reaction Ti(CH3CH(CH3)OH)(CH3CH(CH3)O)N* → Ti(CH3CH(CH3)O)N* + CH3CH(CH3)OH* on N/Ti-terminated TiN(100) | rev-vdW-DF2 | TS Ti···O distance (bond cleavage) 3.46 angstrom | ν_imag of the transition state (magnitude, slab frozen) 38 cm^-1 | net Bader charge of the adsorbate at the transition state -0.71 e | zero-point energy contribution to the forward activation barrier -0.01 eV
gas-phase dissociative ionization e⁻ + AlMe2(NSi2H6) → AlMe(NSi2H6)⁺ (rearranged) + CH3 + 2 e⁻ | r2SCAN-D4//ωB97X-D3(BJ) (remark: not checked against measurements) | thermochemical reaction threshold ΔE(0 K) 9.50 eV
amorphous indium gallium zinc oxide with an atomic ratio of In:Ga:Zn = 1:1:2, O atom (bonded to 2 In and 1 Ga at 1.85 to 2.20 Å), pristine structure from quench run 4 | r2SCAN (remark: such values missed their lab check; a learned potential made the glass) | nuclear quadrupole coupling constant C_Q of ¹⁷O 5.02 MHz | quadrupolar asymmetry 0.29
dissociative electron capture by gaseous CF₂ClCF₂Cl to form atomic fluorine and CF₂ClCFCl⁻ (a loose cluster of fragments), parent molecule: 1,2-dichlorotetrafluoroethane | B2GP-PLYP-D3(BJ)//ωB97X-D3(BJ) (remark: not checked against measurements) | thermochemical reaction threshold ΔE(0 K) 2.28 eV
bare Mo(110) slab, MoO2Cl2 adsorbed on a full inhibitor layer of CF3COOH (bound by CF3COOH → C2OF3* + O* + ½ H2; 3.9 per nm²), surface cell area 1.54 nm² | r2SCAN+rVV10 | shortest adsorbate–surface O–Mo distance (O of the adsorbate, Mo of the surface) 2.03 angstrom | shortest distance from the molecule's Mo to an inhibitor's O 2.06 angstrom | height of the precursor Mo atom above the topmost heavy atom of the undisturbed layer -0.9 angstrom | net molecular charge in the adsorbed state (Bader partitioning) -0.43 e
amorphous InGaZnO4 of low density (5.53 g/cm³), O atom (bonded to 2 In and 1 Ga; 3.88 Å from the defect) at interstitial H (charge -1; as H on metal; nearest metals Zn at 1.7 Å, Zn at 1.7 Å, Ga at 3.3 Å, Zn at 3.5 Å and In at 3.7 Å) | r2SCAN (remark: not checked against measurements; a learned potential made the glass; usually not the lowest form at this charge; without the cell's charged background, about 0.2 eV higher per unit of positive charge; with the core hole its sign may differ) | O 1s binding energy shift in the initial-state approximation, relative to the O mean in the pristine film -0.25 eV | ΔE_B(O 1s, initial state) with respect to the same site in the defect-free cell -0.20 eV
H-passivated Si(100)-2×1 with each dimer atom bonded to one H, MoO2Br2 adsorbed, surface cell area 1.18 nm² | rev-vdW-DF2//r2SCAN+rVV10 (remark: not checked against measurements) | molecular E_ads, negative for exothermic adsorption -0.41 eV
amorphous indium gallium zinc oxide with an atomic ratio of In:Ga:Zn = 2:1:1, 12 O atoms (those within 4 Å of the defect) at an O vacancy (charge 0; the missing O was bonded to 2 In and 2 Zn; nearest metals In at 1.3 Å, In at 1.8 Å, Zn at 2.3 Å, Zn at 2.7 Å and Ga at 3.5 Å) | r2SCAN (remark: not checked against measurements; a learned potential made the glass; includes a lasting rearrangement of the glass) | average initial-state O 1s BE shift vs. the same atoms in the defect-free cell 0.00 eV
α-cristobalite SiO₂(101) surface with a single-silanol density of 4.9 nm⁻², reaction O-H* + Hf(MeCp)2Me(OMe) → O-Hf(MeCp)Me(OMe)* + MeCpH (first ligand exchange), 1.63 nm² supercell | rev-vdW-DF2//r2SCAN+rVV10 (remark: not checked against measurements) | E_ads before reaction (negative = bound) -1.04 eV | net reaction energy including product desorption, from separated reactants to separated products -0.57 eV | reaction energy for the lowest-energy site found, between separated reactants and separated products -0.91 eV | energy change from separated reactants to products still adsorbed on the surface -0.63 eV | ΔE_des of the gaseous product 0.06 eV
O vacancy in amorphous In–Zn–O with a cation ratio In:Zn of 1:2, E_F at CBM, ½O₂ as reference state, 156-atom structure no. 6 | DD-PBE0 (remark: a learned potential made the glass; not checked against measurements; the highest saddle's energy is only estimated) | sum of the lowest formation energy and the long-range migration barrier, charge +2 4.04 eV
reaction Rh(EtCp)(chd)* + O* → Rh(EtCp)* + cyclo[CH(O)CH2CH2CHCHCH]* on Rh(111), chd: 1,3-cyclohexadiene | optB88-vdW//rev-vdW-DF2 (remark: this method puts whole depositions too far uphill) | ΔE_rxn (species adsorbed separately) -1.68 eV
aluminum nitride, Al-site K, defect charge -2, conc. 1E20 cm-3, w/o free-carrier scattering, directional avg. | r2SCAN + T-matrix and Boltzmann transport (remark: this method missed its lab check on dopants that give free carriers; the defect's scattering is probably a little low) | phonon thermal conductivity degradation (T = 300 K) 64 % | extra thermal resistivity at T = 300 K 5.2 m K/kW
Ir(111) (clean surface), surface Ir atom (bonded to 9 Ir, and to Cr of the adsorbate; level with the adsorbate-free surface's top heavy atom; one of 2 alike) beside reacted Cr(CO)6 (split into C4CrO4 (on Ir) and 2 × CO (on Ir)), surface concentration Γ = 0.98 nm⁻² | r2SCAN on r2SCAN+rVV10 geometries (remark: other products may be lower) | Ir Bader charge (ground state) -0.10 e | q_Bader(Ir) with the core hole (hole charge included) -0.25 e | spread of the Ir 4f7/2 initial-state shifts across like atoms (highest minus lowest) 0.07 eV
isolated slab with 4 metal-atom layers built from bulk ferroelectric Pca21 ZrO₂ in the (010) orientation, polar c axis, optimized in-plane lattice constants, as-cut surface areas used, unpassivated | r2SCAN+rVV10 (remark: not checked against measurements) | d_1,2 (cation layers numbered from the surface, mean of both surfaces) 2.257 angstrom | d_2,3 (cation layers numbered from the surface, mean of both surfaces) 2.716 angstrom
C at the coincidence interface of Mo(110) with Si-terminated 3C-SiC(111), one solute atom per 0.84 nm², matched at 6:5 surface cells, rotated by 19.5°, SiC strained by 2.3% and 0.2% | RPBE (remark: the same calculation in r2SCAN missed its lab check; an idealized interface, with no sites tried inside the SiC; includes a transfer of charge that parted faces wouldn't have) | Rice-Wang strengthening energy per solute atom (positive = strengthening, negative = embrittling), solute remaining on the SiC surface 0.58 eV
gas-phase reaction HN(CH3)2 + Si(OH)3(Si(OH)3) → SiH(OH)3 + Si(OH)3(N(CH3)2), second reactant: a molecular model of an oxygen vacancy, which is an Si-Si bond; surface modeled: silica | ωB97M-V//ωB97X-D3(BJ) (remark: not checked against measurements) | enthalpy of reaction at 298 K -96.9 kJ/mol | Gibbs free energy of the products relative to the reactants at 100 °C and 1 bar -102.4 kJ/mol | Gibbs free energy of the products relative to the reactants at 200 °C and 1 bar -104.1 kJ/mol | Gibbs free energy of the products relative to the reactants at 300 °C and 1 bar -105.9 kJ/mol | Gibbs free energy of the products relative to the reactants at 400 °C and 1 bar -107.7 kJ/mol
gallium phosphide, Ga-site Mo, charge state +1, 2 unpaired electrons | HSE06 (remark: from a small supercell, whose images affect the defect strongly) | Mo-P bond length (4 nearest P atoms) 2.37 angstrom | force constant k of the Mo–P stretch (4 nearest P atoms) 9.5 eV/Å²
bulk crystalline CuCl₂ (C2/m), etch reaction CuCl2(s) + 2 CO(g) → CuCl2(CO)2(g) | RPBE//r2SCAN+rVV10 (remark: only r2SCAN+rVV10 has a lab check's verdict) | net reaction energy per atom removed -0.07 eV
the reaction NbH3Cp2(g) + Si2Cl6(g) + 5/2 H2(g) → NbSi2(s) + 2 CpH(g) + 6 HCl(g) | RPBE//rev-vdW-DF2 (remark: this method missed its lab check, putting depositions too far uphill) | electronic contribution to the reaction energy 3.19 eV | reaction free energy at 200 °C with each gas at 1 bar 0.66 eV | reaction free energy at 300 °C with each gas at 1 bar 0.12 eV | reaction free energy at 400 °C with each gas at 1 bar -0.40 eV
Br-loss channel forming CCl₂I⁻ in DEA to gaseous CCl₂BrI | ωB97M-V//ωB97X-D3(BJ) (remark: not checked against measurements) | thermochemical reaction threshold ΔE(0 K) 0.03 eV
MoF₆ on clean β-Mo₂N(001), molecularly adsorbed at 0.69 per nm² | r2SCAN+rVV10 (remark: partly dissociated, with a bond stretched by over 18%; the surface is metastable, as it has a lower form) | Bader charge on the adsorbate (net, positive for electron loss) -1.60 e | work function change upon adsorption 1.25 eV
C₂H₆ precursor or reactant on an unpassivated cubic TaN (100) surface, distorted, molecularly adsorbed at 0.65 per nm² | r2SCAN+rVV10 (remark: the thin slab distorts; the surface is metastable, as it has a lower form) | E_def,surf 0.01 eV | adsorbate deformation energy 0.01 eV | interaction energy of adsorbate and substrate frozen in their adsorbed geometries -0.38 eV | change in nonlocal dispersion energy on adsorption -0.23 eV
gaseous BEt2, name: diethylboron | ωB97X-D3(BJ) | centre-to-ligand B–C distance 1.557 angstrom | C–B–C angle 128 degrees
polar orthorhombic (Pca21) HfO2 with Ti on 6.25% of the cation sites, (111) film at -3% biaxial strain, one quasi-random Hf30Ti2O64 cell, uniform polarization reversal with the polar and spacer layers swapping roles | r2SCAN+rVV10 (remark: not checked against measurements) | ferroelectric switching barrier 44.2 meV per formula unit | total energy change on polarization reversal with the dopant configuration frozen 0.0 meV per formula unit | P_s = ΔP/2 along the c axis 61.3 μC cm⁻² | out-of-plane P_s 37.0 μC cm⁻²
amorphous indium gallium zinc oxide with an atomic ratio of In:Ga:Zn = 4:1:1, O atom (bonded to 3 In and 1 Zn; 3.05 Å from the defect) at an O vacancy holding one H (charge -1; as H on metal; the missing O was bonded to 3 In and 1 Ga; nearest metals In at 1.6 Å, In at 1.7 Å, In at 2.5 Å, In at 3.3 Å and In at 3.4 Å) | HSE06 on r2SCAN geometries (remark: such values missed their lab check; a learned potential made the glass; it may ionize in a larger cell; metals trap two of the electrons, and in HSE06 such forms are almost never as stable as charge +1) | nuclear quadrupole coupling constant C_Q of ¹⁷O -2.70 MHz
amorphous In-Ga-Zn oxide (In:Ga:Zn = 1:1:4), Zn atom (neighbours O at 1.95, 1.97, 1.98 and 1.99 Å; nearest metal Zn at 2.85 Å), defect-free, quenched sample 1 | HSE06 ΔSCF on r2SCAN geometries (remark: not checked against measurements; a learned potential made the glass) | core-electron binding energy shift ΔCEBE of Zn 2p from the Zn mean in the defect-free film -0.20 eV
the aqueous oxidation of the Si-H bond of SiH(GeH3)F-H (a cluster model of SiGe) by HO2⁻, 3 further explicit waters, etchant at 1 mol/L, multistep oxidation | ωB97M-V/SMD//B3LYP-D4 (remark: this method missed its lab check) | ΔG(separated reactants → reactant complex) at 25 °C 21.6 kJ/mol | G_rel of the intermediate (adduct, 25 °C, separated reactants as reference) -36.9 kJ/mol | ΔG of the product complex vs. separated reactants (25 °C) -459.5 kJ/mol
O-loss channel forming GeH₂⁻ in DEA to gaseous Ge(O)H₂ | B2GP-PLYP-D3(BJ)//ωB97X-D3(BJ) (remark: not checked against measurements) | thermochemical reaction threshold ΔE(0 K) 3.59 eV
perovskite SrTiO₃ with 2 substitutional In_Ti and 1 V_O in 8 formula units, lowest-energy configuration found, zero stress, space group P1, pseudocubic axes with a ≤ b ≤ c | PBEsol on r2SCAN+rVV10 geometries (remark: not checked against measurements) | avg. Sr Born effective charge (BEC, aa component) 2.46 e | average Sr Born charge Z* parallel to b 2.58 e | mean cc component of the Born effective charge tensor of Sr 2.54 e | avg. In Born effective charge (BEC, aa component) 3.89 e | average In Born charge Z* parallel to b 3.29 e | mean cc component of the Born effective charge tensor of In 4.18 e
rutile-type TiO₂ with 1 Si substituted for Ti per 8 formula units, P1 structure, (101) film constrained to the MoO₂ lattice, directions refer to the ideal rutile unit cell | PBEsol (remark: the same calculation in PBEsol on the r2SCAN+rVV10 structure missed its lab check) | ε_∞ along a 5.64 | ε_∞ along b 5.81 | high-frequency relative permittivity parallel to the c axis 7.56
gaseous GaCl2(OCH2CF3), name: dichloro(2,2,2-trifluoroethoxo)gallium | binary-encounter-Bethe (BEB) theory on Hartree-Fock orbitals with an ωB97M-V threshold (remark: not checked against measurements) | ⟨σ_ion v⟩ for Maxwellian electrons at kT_e = 2 eV 1.4e-16 m³/s | ⟨σ_ion v⟩ for Maxwellian electrons at kT_e = 3 eV 1.5e-15 m³/s | ⟨σ_ion v⟩ for Maxwellian electrons at kT_e = 5 eV 1.3e-14 m³/s | ⟨σ_ion v⟩ for Maxwellian electrons at kT_e = 10 eV 8.2e-14 m³/s
amorphous indium gallium zinc oxide with an atomic ratio of In:Ga:Zn = 3:2:1, O atom (neighbours Ga at 1.85 Å (which has 4 O), Zn at 1.96 Å (4 O), In at 2.07 Å (4 O); 3.66 Å from the defect) at an O vacancy holding one H (charge 0; as H on metal; the missing O was bonded to 3 In; nearest metals In at 2.0 Å, In at 2.3 Å, In at 2.5 Å, In at 3.0 Å and In at 3.5 Å) | HSE06 on r2SCAN geometries (remark: not checked against measurements; a learned potential made the glass; it may ionize in a larger cell; this form is never the stable one in HSE06) | ¹⁷O isotropic hyperfine coupling constant -67.1 MHz | principal ¹⁷O hyperfine coupling constant of smallest magnitude -54.5 MHz | ¹⁷O hyperfine tensor eigenvalue of second-largest magnitude -54.6 MHz | ¹⁷O HFC tensor principal value of greatest magnitude -92.1 MHz